Simulation summary

reaction Ti(CH3)Cp2* → Ti(CH3)(Cp)* + (Cp)* on Si-terminated TiSi(210) (axes b < c < a) by r²SCAN+rVV10//rev-vdW-DF2 (remark: the same calculation in rev-vdW-DF2 missed its lab check; the barrier may be too low, as DFT didn't follow the whole path) => intrinsic activation energy of the surface step, from the adsorbed reactant 0.37 eV
bond-breaking step HCOOH* → CHOH* + O* on chlorine-precovered iridium (111), 7.8 Cl nm⁻², A = 1.03 nm² by RPBE//rev-vdW-DF2 (remark: the layer rearranges into a higher form than its reference, and a lower one may exist; the search may have missed a lower arrangement of the layer) => intrinsic activation energy of the surface step, from the adsorbed reactant 2.56 eV, activation barrier for the back reaction starting from separately adsorbed products 0.80 eV, E$_a$,app (from the gas-phase reactant) 2.61 eV
bond-breaking step HCOOH* → HCOO* + hydrogen adatom on ruthenium (0001) with a preadsorbed CO density of 5.9 nm⁻², A = 1.02 nm² by optB88-vdW//rev-vdW-DF2 (remark: the same calculation in rev-vdW-DF2 missed its lab check on clean surfaces' barriers) => intrinsic activation energy of the surface step, from the adsorbed reactant 0.36 eV, activation barrier for the back reaction starting from separately adsorbed products 1.30 eV, transition-state energy relative to that on the clean surface, both referenced to the gas phase -0.04 eV
the reaction Si3H8* → SiH3SiHSiH3* + H* on Si-terminated tetragonal WSi2(112) precovered with 14.5 F per nm², 1.24 nm² cell by rev-vdW-DF2 (remark: this method missed its lab check on clean surfaces' barriers; the surface itself rearranges; the layer rearranges into a lower form than its reference; the layer has a lower arrangement that the search missed; counts from the reactant's rearranged layer; the top may be too high, as its layer is in a higher form than the reactant's; may include a further rebuilding of the surface) => intrinsic activation energy of the surface step, from the adsorbed reactant 0.71 eV
reaction Mo(C6H6)2* → Mo(cyclo[CCHCHCHCHCH])(C6H6)* + H* on Si-terminated tetragonal MoSi2(112) precovered with 3.6 N(CH3)2 per nm², A = 1.65 nm² by r²SCAN+rVV10//rev-vdW-DF2 (remark: the same calculation in rev-vdW-DF2 missed its lab check on clean surfaces' barriers; the surface itself rearranges) => intrinsic activation energy of the surface step, from the adsorbed reactant 1.30 eV, E$_a$,app (from the gas-phase reactant) 0.45 eV
SiOC(CF$_3$)(CHC(CF$_3$)(O))* → hfac* + Si* on the Rh(100) surface, hfac: hexafluoroacetylacetonate by rev-vdW-DF2 (remark: this method missed its lab check; the barrier may be too low, as DFT didn't follow the whole path) => intrinsic activation energy of the surface step, from the adsorbed reactant 0.48 eV
the reaction Al(iPr-amd)I* → AlI* + iPr-amd* on Al/Cu-terminated θ-CuAl2(101), iPr-amd: N,N'-diisopropylacetamidinate by optB88-vdW//rev-vdW-DF2 (remark: the same calculation in rev-vdW-DF2 missed its lab check) => intrinsic activation energy of the surface step, from the adsorbed reactant 1.25 eV
SiFCH₃* → SiCH₃* + F* on Co/Si-terminated CoSi₂(110) by r²SCAN+rVV10//rev-vdW-DF2 (remark: the same calculation in rev-vdW-DF2 missed its lab check) => intrinsic activation energy of the surface step, from the adsorbed reactant 0.67 eV
Cl loss from adsorbed Al(CH$_3$)$_2$Cl to give Al(CH$_3$)$_2$* and Cl* on the Al/Co termination of CoAl(110) after preadsorption of 6.6 CO/nm², A = 0.91 nm² by optB88-vdW//rev-vdW-DF2 (remark: the same calculation in rev-vdW-DF2 missed its lab check on clean surfaces' barriers) => intrinsic activation energy of the surface step, from the adsorbed reactant 0.67 eV
the reaction Hf(CH3O)(MeCp)2(NH3)* → Hf(CH3OH)(MeCp)2(NH2)* on Hf/N-terminated HfN(100) by r²SCAN+rVV10//rev-vdW-DF2 (remark: the same calculation in rev-vdW-DF2 missed its lab check; the path's real top is probably higher; only an estimate, as no saddle converged) => intrinsic activation energy of the surface step, from the adsorbed reactant 0.95 eV
reaction Ti(CH3)Cl3* → Ti(CH2)Cl3* + H* on Al-terminated γ-TiAl(110) precovered with 8.8 H per nm², A = 1.37 nm² by RPBE//rev-vdW-DF2 => intrinsic activation energy of the surface step, from the adsorbed reactant 1.32 eV, E$_a$,app (from the gas-phase reactant) -0.04 eV, transition-state energy relative to that on the clean surface, both referenced to the gas phase -0.37 eV
reaction Ti(NH2)Cp2* → TiCp2* + NH2* on N/Ti-terminated TiN(100) by r²SCAN+rVV10//rev-vdW-DF2 (remark: the same calculation in rev-vdW-DF2 missed its lab check) => intrinsic activation energy of the surface step, from the adsorbed reactant 1.64 eV